First-principles data

When the point defect V_Cr^0 in Cr3GaHfSe8 [No. 160] (calculated in a cell of 26 atoms) is calculated with r2SCAN+rVV10, the net spin moment of the cell is 12.02 μB and the largest spin moment on one atom is 2.994 μB.
When Ga substituting for Zn (site 3 of 3) in CdZn5Te6 [R3] (1 in 20) is calculated with HSE (remark: doubtful), the net spin moment of the cell is 1 μB.
When the point defect Vac_V^0 in InVO4 [No. 30] (calculated in a cell of 24 atoms) is calculated with PBEsol+U, the net spin moment of the cell is 5 μB and the largest spin moment on one atom is 0.713 μB.
We ran WC on the point defect Sb_Te in ordered Mg0.5Cd0.25Hg0.25Te [No. 82] (1/16 substitution) (remark: doubtful) and found that its net spin moment of the cell is 0.994 μB and its largest spin moment on one atom is 0.400 μB.
When the point defect Mn_Co in K2AuCoO4 [No. 6] (1/4 substitution) is calculated with r²SCAN, the net spin moment of the cell is 10 μB and the largest spin moment on one atom is 3.290 μB.
When the point defect Mg_Sc (site 2 of 2) in ScAl2N3 [No. 8] (1/6 substitution) is calculated with GGA-PBEsol, the net spin moment of the cell is 0.997 μB and the largest spin moment on one atom is 0.155 μB.
When As substituting for S (next to 1 Hf) in Ba2HfOS3 [Immm] (1 in 15) is calculated with r²SCAN, the net spin moment of the cell is 1 μB and the largest spin moment on one atom is 0.516 μB.
When the point defect Ca_Ru^0 in CaLa2RuO6 [No. 14] (calculated in a cell of 40 atoms) is calculated with GGA-PBEsol, the net spin moment of the cell is 8 μB and the largest spin moment on one atom is 1.509 μB.
When the point defect P_Se in 1T-VSe2 [No. 164] (1/18 substitution) is calculated with HSEsol, the net spin moment of the cell is 9.002 μB and the largest spin moment on one atom is 1.422 μB.
We ran GGA-PBEsol on Au substituting for Co in hexagonal MnCoGe [P63/mmc] (1 in 12) (remark: doubtful) and found that its net spin moment of the cell is 34.52 μB.
We ran r²SCAN on Hg substituting for Al in Sr2AlNbO6 [Fm-3m] (1 in 4) (remark: doubtful) and found that its net spin moment of the cell is 1 μB and its largest spin moment on one atom is 0.271 μB.
When the point defect Na_Sn^0 (3-fold site) in ordered K0.5Na0.5SnCl3 [No. 146] (calculated in a cell of 30 atoms) is calculated with r²SCAN (remark: doubtful: the moment doesn't fit the electron count, so bands are partly filled on this k-mesh), the net spin moment of the cell is 0.556 μB and the largest spin moment on one atom is 0.151 μB.
When the point defect Sn_Bi in Sr3Bi2Se6 [No. 166] (1/6 substitution) is calculated with r2SCAN+D3(BJ)-ATM, the net spin moment of the cell is 1 μB and the largest spin moment on one atom is 0.207 μB.
We ran LDA on the point defect Sb_S (site 2 of 5) in ordered HfSnS2.5Se1.5 [No. 6] (1/10 substitution) (remark: doubtful) and found that its net spin moment of the cell is 0.004 μB and its largest spin moment on one atom is 0.001 μB.
We ran AM05 on the point defect Mn_Mg in zincblende MgSe (1/27 substitution) and found that its net spin moment of the cell is 5 μB and its largest spin moment on one atom is 4.452 μB.
When the point defect V_O^0 (next to 6 Ba) in Ba3CrO5 [No. 140] (calculated in a cell of 36 atoms) is calculated with r2SCAN+rVV10, the net spin moment of the cell is 10 μB and the largest spin moment on one atom is 1.744 μB.